Computed values

Formula & Symmetry & System & Functional & Remark & ⟨ε_⊥⟩ [%] \\
\hline
SrPbZn2O2S2 & P3m1 & -2.4% uniaxial strain along [11-20] & r2SCAN+rVV10 & - & 0.806 \\
intermetallic Zr2Ta3Cr & R-3m & +1.2% uniaxial strain along [1-100] & DFT-r2SCAN & - & -0.400 \\
Sr2RuFeO6 & C2/m & +1% uniaxial strain along [100] & DFT-HSE06 & - & -0.259 \\
intermetallic Ni3In4Sn & P4mm & +1.5% uniaxial strain along [110] & DFT-r2SCAN & - & -0.570 \\
La2PdPtGe2N2 & P-4m2 & +0.8% uniaxial strain along [110] & DFT-r2SCAN & - & -0.251 \\
iron boride (FeB) & P-6m2 & +1.5% uniaxial strain along [1-100] & DFT-r2SCAN & - & -0.357 \\
NaLaZr2O6 & R3 & -2.25% uniaxial strain along [1-100] & DFT-HSE06 & - & 0.742 \\
intermetallic Ti2Sn & P63/mmc & +1.5% uniaxial strain along [11-20] & DFT-r2SCAN & - & -0.376 \\
La3YLu2O9 & P3m1 & +0.5% uniaxial strain along [0001] & DFT-HSE06 & - & -0.122 \\
vanadium germanide (V5Ge3) & P63/mcm & +2% uniaxial strain along [1-100] & DFT-r2SCAN & doubtful & -0.459 \\
W3S2Se4 & P3m1 & +0.5% uniaxial strain along [11-20] & HSE06+D3 & - & -0.068 \\
cadmium hafnium titanium oxide (Cd2HfTiO6) & R3 & -3% uniaxial strain along [0001] & DFT-HSE06 & - & 0.661 \\